compound	case	functional	remark	result
unsupported (010) nanosheet comprising 6 cationic layers of orthorhombic Pca21-ZrO2	lanthanum substituted for zirconium in the outermost cation layer, 2 La and 1 oxygen vacancy per 54 Å² (2×1) cell, bare surfaces, polar axis along c	r2SCAN+rVV10	not checked against measurements; includes a lasting rearrangement of the host	solution energy (taking up hexagonal La2O3 and giving off monoclinic ZrO2) -0.610 eV per La; change on doping in the vacuum-level step (face near the dopants minus far face) -2.05 eV
unsupported (101) thin film of I41/amd anatase TiO2 with a thickness of 6 metal-atom layers	2×1 in-plane supercell, bare slab, 2 La replacing Ti plus 1 O vacancy in a 39 Å² cell, dopants in the film's middle layers	LDA on r2SCAN+rVV10 geometries	not checked against measurements	solution energy (taking up hexagonal La2O3 and giving off rutile TiO2) 0.762 eV per La; magnitude of the change on doping in the vacuum-level step 0.49 eV
a free-standing (001) film of 6 cation layers cut from antipolar orthorhombic (Pbca) Hf0.5Zr0.5O2	indexed on a 10.0 × 5.2 × 5.1 Å cell, Hf and Zr in alternate planes, bare, doped with 1 La for Hf and 1 interstitial H per 53 Å² cell, dopants in the middle layers	LDA on r2SCAN+rVV10 geometries	not checked against measurements; includes a rearrangement of a face	solution energy (taking up hexagonal La2O3 and H2O and giving off monoclinic HfO2) 0.138 eV per La; magnitude of the change on doping in the vacuum-level step 0.17 eV
unsupported 6-cation-layer HfO2 (-111) slab cleaved from the monoclinic P21/c phase	with 2 H2O taken up on each face, doped with 1 La for Hf and 1 interstitial H per 44 Å² cell, dopants in the outermost cation layer	LDA on r2SCAN+rVV10 geometries	not checked against measurements	solution energy (taking up hexagonal La2O3 and H2O and giving off monoclinic HfO2) -0.855 eV per La
free-standing (111)-cut slab of CaF₂-type CeO2 (Fm-3m) containing 6 cation planes	2 La_Ce and 1 V_O in a bare 1×2 cell of 102 Å², dopants in the first subsurface cation layer	PBEsol on r2SCAN+rVV10 geometries	not checked against measurements	solution energy (taking up hexagonal La2O3 and giving off fluorite CeO2) 0.000 eV per La; change on doping in the vacuum-level step (face near the dopants minus far face) -0.39 eV